DFT results

Q: What does r2SCAN+rVV10 give for HfCl4 adsorbed on a full inhibitor layer of diethyl disulfide (bound by Et2S2 → 2 C2H5S*; 2.5 per nm²), less one molecule per cell, on bare Ru(0001) surface (1.57 nm² supercell)?
A: The d(Cl_ads–Ru_surf), shortest is 2.51 Å, the d(Hf_ads–Ru_surf), shortest is 2.54 Å, the height of the precursor's Hf relative to the undisturbed layer's topmost non-H atom is -1.7 Å and the adsorbate net charge from Bader analysis is -0.53 e.

Q: What does DFT-r2SCAN give for Mn_Ga at the P core of the 30° Shockley partial dislocation in GaP (gallium phosphide) in F-43m (Burgers vector 1/6⟨112⟩, line along ⟨110⟩, glide plane (111), core structure: glide set, with its core atoms paired along the line, one defect per 15.4 Å of line) (remark: this method missed its lab check in Si)?
A: The Eb to the dislocation (q = 0, Eb > 0 attractive) is 0.77 eV.

Task: estimate the DD-PBE0 on HSE06 geometries result for N_{O} in o-hafnium oxide in Pca2_1 (charge 0, spin 1/2, on the O site with 3 Hf at a mean 2.10 Å, about C1 symmetry, nucleus: Hf with 6 O at 2.04 to 2.23 Å and 1 N at 2.18 Å, 2.18 Å from the atom with the most spin) (remark: the electron may be partly the host's own).
Answer: spin density integrated over the atom's Voronoi cell -0.005 electrons

Q: What does r2SCAN+rVV10//rev-vdW-DF2 give for the bond scission HCOOH(a) → COOH(a) + H(a) on Mo(110) with an ethylbenzene adlayer of 1.7 molecules/nm² (1.75 nm² cell, PhEt: ethylbenzene) (remark: the same calculation in rev-vdW-DF2 missed its lab check on clean surfaces' barriers; the barrier may be too high, as the path starts above the reactants' lowest state; the search may have missed a lower arrangement of the layer)?
A: The energy barrier for the surface reaction from the adsorbed initial state is 0.42 eV and the Ea of the reverse step, with the products adsorbed apart as the reference is 1.01 eV.

Q: What does PBEsol on HSE06 geometries give for Mn_{Ga} in β-gallium oxide (charge +1, spin 3/2, on the Ga site with 6 O at a mean 2.00 Å, about Cs symmetry, nucleus: O with 2 Ga at 1.87 to 2.00 Å and 1 Mn at 1.88 Å, 1.88 Å from the atom with the most spin, mean of 2 alike)?
A: The ¹⁷O Fermi contact term is -0.96 MHz, the anisotropic ¹⁷O hyperfine coupling constant b (A∥ = a + 2b) is 3.63 MHz, the ¹⁷O NQCC is 5.32 MHz and the spin density integrated over the atom's Voronoi cell is 0.059 electrons.

Task: estimate the PBE0-D3(BJ)//ωB97X-D3(BJ) result for the gas-phase dissociative ionization e⁻ + MnO → Mn + O⁺ + 2 e⁻ (remark: not checked against measurements).
Answer: reaction threshold energy from thermochemistry at 0 K 17.80 eV

Q: What does r2SCAN with semicore states give for a Zn atom (bonded to 4 O at 1.95 to 2.26 Å) in amorphous In-Ga-Zn oxide (In:Ga:Zn = 2:1:1) (defect-free, quenched sample 3) (remark: such values missed their lab check; a learned potential made the glass)?
A: The ⁶⁷Zn quadrupole coupling constant (C_Q) is 23.6 MHz.

Task: estimate the LAK result for MgOs3B4 in Cmcm (r2SCAN-optimized geometry with lattice parameters a < c < b).
Answer: resistivity–mean free path product for transport along a, constant-λ approximation 16.9 ×10⁻¹⁶ Ω m², ρ₀λ product along b (constant mean free path approximation) 56.0 ×10⁻¹⁶ Ω m², product of bulk resistivity and electron mean free path for current along c, with constant mean free path 10.5 ×10⁻¹⁶ Ω m² and ρ·λ (constant-MFP model, with ρ taken as 3/Tr σ) 17.5 ×10⁻¹⁶ Ω m²

Task: estimate the r2SCAN+rVV10 result for Cd-substituted m-phase HfO2 (P21/c) with a Cd cation fraction of 9.38% and a compensating O-vacancy fraction of 4.69% (fully relaxed, single Hf29Cd3O61 SQS).
Answer: effective coordination number around Cd 5.3, average bond length of Cd 2.258 Å, effective coordination number around Hf 6.5, average bond length of Hf 2.116 Å, effective coordination number around O 3.3 and average bond length of O 2.123 Å

Task: estimate the scalar-relativistic ωB97M-V result for a pair of neutral H and Ge atoms in vacuum (state: lowest found, energy reference: free atoms) (remark: not checked against measurements).
Answer: interaction energy at a separation of 0.25 Å 421.6 eV, interaction energy at a separation of 0.3 Å 273.1 eV, interaction energy at a separation of 0.35 Å 185.5 eV, interaction energy at a separation of 0.4 Å 131.5 eV, interaction energy at a separation of 0.45 Å 96.54 eV and interaction energy at a separation of 0.5 Å 72.78 eV

Task: estimate the harmonic transition-state theory on rev-vdW-DF2 result for the reaction SiClI2* → SiI2* + Cl* on Si-terminated IrSi(011) (axes b < a < c) (remark: this method missed its lab check on barriers; the saddle has no imaginary mode on a rigid slab).
Answer: log10(kf/s⁻¹) at 200 °C 11.7, log10(kf/s⁻¹) at 300 °C 11.9, log10(kf/s⁻¹) at 400 °C 12.0 and log10 of the backward rate constant in site⁻¹ s⁻¹ at 300 °C and unit coverages 5.8

Q: What does HSE06 ΔSCF on r2SCAN geometries give for a Ga atom (neighbours O at 1.84, 1.88, 2.01 and 2.02 Å; H at 1.67 Å; nearest metal Zn at 3.11 Å; 1.67 Å from the defect) at an O vacancy holding one H (charge -1; as H on metal; the missing O was bonded to 1 In, 1 Ga and 2 Zn; nearest metals Ga at 1.7 Å, Zn at 2.0 Å, Zn at 2.4 Å, In at 3.1 Å and Ga at 3.2 Å) in InGaZnO4 (amorphous) (remark: not checked against measurements; a learned potential made the glass; it may ionize in a larger cell; metals trap two of the electrons, and in HSE06 such forms are almost never as stable as charge +1; without the cell's charged background, about 0.2 eV higher per unit of positive charge)?
A: The EB(Ga 2p) − ⟨EB(Ga 2p, defect-free film)⟩ is -0.52 eV.